Simulation summary

| compound | system | method | remark | thermodynamic energy threshold E_thr at 0 K [eV] |
|---|---|---|---|---|
| gas-phase dissociative attachment (e + CuCl(NH3) → Cl + Cu(NH3)⁻, anion made up of weakly associated fragments) | - | B2GP-PLYP-D3(BJ)//ωB97X-D3(BJ) | not checked against measurements | 4.22 |
| gas-phase dissociative ionization e⁻ + GeCl3(hfac) → GeCl2(hfac) + Cl⁺ + 2 e⁻ | hfac: hexafluoroacetylacetonato | PBE0-D3(BJ)//ωB97X-D3(BJ) | not checked against measurements | 15.77 |
| the gas-phase ion-pair formation e⁻ + SbCl2(NHtBu) → SbCl2⁻ + NHtBu⁺ (rearranged) + e⁻ | - | B2GP-PLYP-D3(BJ)//ωB97X-D3(BJ) | not checked against measurements; a ground state's spin is unsure | 5.84 |
| gas-phase dissociative ionization e⁻ + S(NMe2)2 → S(NMe2) + NMe2⁺ (rearranged) + 2 e⁻ | - | CCSD(T)//ωB97X-D3(BJ) | not checked against measurements | 7.85 |
| gas-phase dissociative ionization e⁻ + AlMe2(SMe) → AlMe2 + SMe⁺ (rearranged) + 2 e⁻ | - | B2GP-PLYP-D3(BJ)//ωB97X-D3(BJ) | not checked against measurements | 11.81 |
| gas-phase dissociative electron attachment e⁻ + YPhCl2 → YPhCl + Cl⁻ | - | PBE0-D3(BJ)//ωB97X-D3(BJ) | not checked against measurements | 1.77 |
| gas-phase dissociative electron ionization InCl2(hmds) + e⁻ → InCl2⁺ + hmds + 2 e⁻ | hmds: bis(trimethylsilyl)amido | B2GP-PLYP-D3(BJ)//ωB97X-D3(BJ) | not checked against measurements | 11.62 |
| gas-phase dissociative ionization e⁻ + Ge(OH)(iPr-amd) → Ge(OH) + iPr-amd⁺ (rearranged) + 2 e⁻ | iPr-amd: N,N'-diisopropylacetamidinato | r²SCAN-D4//ωB97X-D3(BJ) | not checked against measurements | 9.29 |
| gas-phase dissociative electron attachment e⁻ + MoCl2(NCMe) → MoCl(NCMe)⁻ (rearranged) + Cl | NCMe: acetonitrile | r²SCAN-D4//ωB97X-D3(BJ) | not checked against measurements | 2.82 |
| gas-phase dissociative ionization e⁻ + V(iPr)Cl3 → V(iPr)Cl2⁺ + Cl + 2 e⁻ | - | CCSD(T)//ωB97X-D3(BJ) | not checked against measurements; some of this molecule's thresholds have a large triples correction | 11.39 |
| gas-phase dissociative electron attachment e⁻ + BCl2(hmds) → BCl(hmds) + Cl⁻ | hmds: bis(trimethylsilyl)amido | B2GP-PLYP-D3(BJ)//ωB97X-D3(BJ) | not checked against measurements | 1.37 |
| gas-phase dissociative electron attachment e⁻ + MnCp(CO)(N2) → Mn(CO)(N2) + Cp⁻ | - | ωB97M-V//ωB97X-D3(BJ) | not checked against measurements; a ground state's spin is unsure | 1.87 |